{"compound": "β-TeO2", "space_group": "Pbca", "system": "O vacancy, site 8c at 0.21 0.08 0.67, in the growth that favours it most", "method": "r²SCAN+rVV10 with HSE06 band edges", "remark": "further charges may be stable", "formation energy with Fermi level at valence band top (charge +2) [eV]": -1.79, "formation energy with Fermi level at valence band top (charge +1) [eV]": -0.12, "formation energy with Fermi level at valence band top (charge 0) [eV]": 1.27}
{"compound": "(100) intermetallic ScNi₄Sn surface", "space_group": "#216", "system": "top layer a half-occupied layer of Sc, then 2 Ni", "method": "DFT-r2SCAN", "work function [eV]": 3.68}
{"compound": "Ga₄CdAs₄Se", "space_group": "#160", "system": "Ga on the Cd site, in the growth environment that most promotes this defect", "method": "r²SCAN with HSE06 band edges", "formation energy with Fermi level at valence band top (charge +1) [eV]": -0.61, "formation energy with Fermi level at valence band top (charge 0) [eV]": 0.49, "formation energy with Fermi level at valence band top (charge -1) [eV]": 2.37}
{"compound": "europium cadmium arsenide Eu₂CdAs₂", "space_group": "#36", "system": "(100) surface plane, top layer Eu₂CdAs₂, then Eu₂CdAs₂", "method": "r²SCAN+rVV10", "work function [eV]": 3.50}
{"compound": "RuSi", "space_group": "Immm", "system": "(011) surface, ending in Si over Ru", "method": "DFT-r2SCAN", "outer atoms move out from slab middle (Si) [Å]": 0.04}
{"compound": "C12H16AgBF4N4O2", "space_group": "P-4", "system": "(001) surface, ending in 2 H over 2 H, 2 C, 2 H (out of H2N2), C2O, 2 H, 2 C, 2 N (out of H2N2), 2 F and AgB, from the bulk band edges", "method": "DFT-HSE06", "ionization potential [eV]": 4.81}
{"compound": "copper chromium diselenide (CuCrSe₂)", "space_group": "#160", "system": "(112̄0) surface plane, top layer CuCrSe₂, then CuCrSe₂, from the bulk band edges", "method": "DFT-HSE06", "ionization potential [eV]": 5.44}
{"compound": "(101̄) C₃₀H₂₈Co₂N₆O₁₀ surface", "space_group": "#2", "system": "top layer H (out of C₃H₃), then O (out of CNO), a half-occupied layer of H, H, O, H (out of CH), N (out of CNO), O (out of C₂O), CoH (out of CoHN₂), CH (out of C₃H₃), C₂O (out of C₂H₃O), 2 C, CH (out of CH₂) and C, from the bulk band edges", "method": "r²SCAN+rVV10", "electron affinity [eV]": 2.53}
{"compound": "red copper oxide (Cu₂O)", "space_group": "#224", "system": "pair made of Zn on the Cu site and Cl on the O site", "method": "DFT-HSE06", "binding energy (positive if they attract) (Cl_O(+1) + Zn_Cu(0) → Cl_O–Zn_Cu(+1)) [eV]": 0.32}
{"compound": "calcium magnesium disilicate diopside", "system": "O monovacancy, 8f site, fractional coordinates 0.14, 0.25, 0.68", "method": "r²SCAN with HSE06 band edges", "remark": "further charges may be stable", "zero phonon line (electron capture at charge +1) [eV]": 3.90, "relaxation energy (electron capture at charge +1) [eV]": 1.55, "mean phonon energy (electron capture at charge +1) [meV]": 73, "lower bound on the Huang Rhys factor (electron capture at charge +1)": 21.2, "classical barrier to nonradiative capture (electron capture at charge +1) [eV]": 0.89, "emission peak if radiative (electron capture at charge +1) [eV]": 2.35}
{"compound": "magnesium silver antimonide (MgAgSb)", "space_group": "#120", "system": "Li on the Mg site, in the growth environment that most promotes this defect", "method": "r²SCAN with HSE06 band edges", "formation energy with Fermi level in mid gap [eV]": 0.11}
{"compound": "barium cobalt tungsten oxide Ba₂CoWO₆", "space_group": "#225", "system": "(100) surface plane, top layer a half-occupied layer of Ba, then O", "method": "r²SCAN+U", "surface energy [J/m²]": 1.20}